amorphous Si3N4 with 4.3 NH2 and 4.3 NH per nm², reaction Ru(dmbd)(CO)3 → Ru(dmbd)(CO)2* + CO (Ru(dmbd)(CO)3 = tricarbonyl(2,3-dimethylbutadiene)ruthenium) at a full inhibitor layer of butanal (bound by butanal → C4H8O*; 0.9 per nm²), 1.16 nm² cell / HSE06-D3(BJ)//r²SCAN+rVV10 (remark: not checked against measurements; from a constrained structure, not a true saddle; its edge-sharing tetrahedra may be unusually reactive; one patch of a glass that a learned potential made; the constraint may raise the top; the slab has a lower form; the true top may be higher) / transition-state energy (relative to the separated reactants) 1.00 eV / activation barrier (from the adsorbed state) 1.87 eV / shift of the transition-state energy by the inhibitor (inhibited less uninhibited surface, each at its best site) -0.04 eV
interstitial-type O defect in an electrode/dielectric/electrode stack of TiN(001) and amorphous Ta2O5 with 5.2 more O per square nanometre, 2.3 Å inside the electrode from interface 1, 8.6×10¹³ per cm² / r²SCAN (remark: one site in one model; the defect moves or rebonds away from this site) / length of the O atom's shortest bond, to Ti 2.13 Å / Bader charge of the O atom -1.42 e
gas-phase ion-pair formation e⁻ + SiH3(hfac) → SiH3⁺ + hfac⁻ + e⁻, hfac: hexafluoroacetylacetonato / r²SCAN-D4//ωB97X-D3(BJ) (remark: not checked against measurements) / thermochemical threshold energy at 0 K 8.18 eV
thermal ALD of IrAl on Al/Ir-terminated IrAl(110) from Ir(CH2CHCH2)(CO)3, then Al(CH3)2Cl, then H2, doses: 10 Pa for 2 s then 100 Pa for 10 s then 100 Pa for 10 s, with 5 s purges / a mean-field microkinetic model on RPBE//rev-vdW-DF2 (worse than guessing on published processes) (remark: this model missed its lab check; growth from the precursor alone may be false; the model has no sink for the precursor's carbon, so any that stays limits growth; no sign that the precursor is stable; the window has gaps; near this end, growth that counts as self-limited may still rise with the dose) / highest temperature of the ALD window (scanned from 50 to 400 °C) 400 °C